According to SG4, the point defect Bi(Se) (next to 2 Ge and 1 Sn) in a sheet of ordered Sn0.5Ge0.5Se (1 in 16) (remark: doubtful) has a work function of 3.96 eV. At the SCAN+rVV10 level, a (11-20) slab of C2Ta2V (about 9 Å thick (on the ordered crystal's own axes)) shows an average DOS within approximately ±0.2 eV of the Fermi level of 0.579 states/eV per atom. According to PBEsol+SOC, the (111) surface plane of BCo6Hf2 (Fm-3m, no. 225) (4.3 Å film) (remark: doubtful: it includes the strain energy of another functional's geometry) has a surface energy γ of 2.76 J m⁻². According to LDA, the (001) surface plane of B12Zr (Fm-3m, no. 225) (7.4 Å film) (remark: doubtful: it includes the strain energy of another functional's geometry) has a surface energy γ of 4.13 J m⁻². According to PBEsol, the (100) surface plane of Fe3Ni2Pt (Cmmm, no. 65) (5.4 Å film) has a mean distance to the closest neighbouring atom of 2.455 Å, a slab thickness d between the centres of the outermost atoms of 3.671 Å and a min. internuclear distance of 2.397 Å. At the r²SCAN level, tr6-CaSi2 shows an average DOS within approximately ±0.2 eV of the Fermi level of 0.147 states/eV per atom. According to r2SCAN+D3(BJ), a sheet of Hf3VS2Se6 (Cm) (1 layer) has an average DOS within approximately ±0.2 eV of the Fermi level of 0.199 states/eV per atom, a near-E_F spin polarization of 76.25 % and a largest atomic spin magnetic moment of 1.273 μB. At the HSE06 level, the point defect V(Ga)[0] (site 4 of 5) in ordered Ga0.875Al0.125As0.25Sb0.75 (Cm, no. 8) (32-atom cell, from the pure elements) (remark: doubtful: it includes the strain energy of another functional's geometry) shows an energy of formation of 2.81 eV. According to PBEsol, the (100) surface plane of CeGeTi (I4/mmm, no. 139) (8.0 Å film) has a magnetization M of 0.39 Bohr magnetons per atom. According to optB88-vdW, the point defect H(i)[0] in Pt4Si (P4/nmm, no. 129) (40-atom cell) has an average DOS within approximately ±0.4 eV of the Fermi level of 0.591 states/eV per atom. According to MEAM (force field), Al5Ni2Ti (I4/mmm, no. 139) (remark: doubtful: it relaxed to a cell whose proportions differ from the given one's by over 8%) has a Hill shear modulus of 65.17 GPa, a VRH-averaged elastic modulus E of 168.8 GPa, an elastic tensor component C11 of 237.4 GPa, an elastic tensor component C12 of 59.44 GPa, an elastic tensor component C13 of 114.8 GPa and an elastic tensor component C33 of 182.2 GPa. According to HISS, a (001) slab of HfO4V (about 10 Å thick ({110} on the underlying tetragonal axes), with S for the outermost O) has a theoretical E_g of 0.00 eV. According to HSE06, the (110) surface of Sc4AuGa3 (P4/mmm) (11.8 Å film) (remark: doubtful: it includes the strain energy of another functional's geometry) has a surface energy γ of 1.20 J m⁻². According to PBEsol, Co4GaMnV2 (I4mm, no. 107) (remark: doubtful: it relaxed to a cell whose proportions differ from the given one's by over 8%) has an average DOS within approximately ±0.4 eV of the Fermi level of 0.861 states/eV per atom, a near-E_F spin polarization of 27.33 %, a largest atomic spin magnetic moment of 2.864 μB and a mixing energy relative to Mn3Co4Ga and V3Co4Ga in the I4/mmm structure of -21.00 meV/atom. At the r²SCAN level, AgNi2PdSc4 (R-3m, no. 166) shows a unit-cell parameter a of 4.605 Å and a unit-cell parameter c of 22.59 Å. According to optB88-vdW, the (010) surface plane of HfSiTi (Pnma, no. 62) (3.6 Å film) has an average DOS within approximately ±0.2 eV of the Fermi level of 1.774 states/eV per atom. According to vdW-DF3-opt1, a neutral In vacancy in In2Ga3P5 (I-4m2) (30-atom cell, from the pure elements) (remark: doubtful: it includes the strain energy of another functional's geometry) has an energy of formation of 3.62 eV. At the r2SCAN+rVV10 level, the (10-10) surface plane of Br3CsMn (P6_3/mmc, no. 194) (19.6 Å film) (remark: not the ground state; doubtful: it includes the strain energy of another functional's geometry) shows a surface energy γ of 0.17 J m⁻². At the r²SCAN level, Ru5YZr4 (P4/mmm, no. 123) shows a theoretical E_g of 0.00 eV. At the r²SCAN level, AcCsSSe (R3m, no. 160) shows a V/N of 37.2 Å³/atom. According to HSE06, a sheet of PbGeI4 (C2/m) (1 layer) (remark: doubtful) has a hole effective mass (harmonic mean over directions) of 0.926 m_0. At the LDA level, the (001) surface of La4Zn2O (I4/mmm) (14.6 Å film) shows an average DOS within approximately ±0.2 eV of the Fermi level of 0.834 states/eV per atom. According to HSE06, the (110) surface plane of AlIr2Mo (P4/mmm, no. 123) (4.0 Å film) has a theoretical E_g of 0.00 eV. According to PBEsol, a neutral C interstitial in Co3Ni4Cu (P2/m) (32-atom cell, from the pure elements) has an energy of formation of 0.63 eV. At the PBEsol level, the (010) surface plane of MoPd5 (Cmmm, no. 65) (17.4 Å film) shows a work function of 4.71 eV. According to HISS+SOC, the (100) surface plane of HfMg2O4 (C2/m, no. 12) (10.6 Å film) has an ionisation energy of 8.05 eV. At the HISS level, the (010) surface of ScPdP (Pnma) (7.6 Å film) shows a theoretical lowest direct bandgap of 0.835 eV. At the OFR2 level, AlMg3Zn8 (Cm, no. 8) shows an average DOS within approximately ±0.4 eV of the Fermi level of 0.284 states/eV per atom. At the MS-B86bl level, Hf4IrZn3 (Pmmm, no. 47) shows an average DOS within approximately ±0.4 eV of the Fermi level of 0.537 states/eV per atom. According to HSE06+D3, H3LiOS (C2/m, no. 12) has a hole effective mass (harmonic mean over directions) of 1.581 m_0. According to N12, the point defect Cd(Mo) in Mo (Im-3m, no. 229) (1 in 32) (remark: doubtful) has an average DOS within approximately ±0.4 eV of the Fermi level of 0.641 states/eV per atom. At the LDA level, the point defect Na(Mg) (site 1 of 3) in ordered Mg0.75Zn0.25O (Cm, no. 8) (1 in 12) (remark: doubtful: it includes the strain energy of another functional's geometry) shows a substitution energy of 4.73 eV.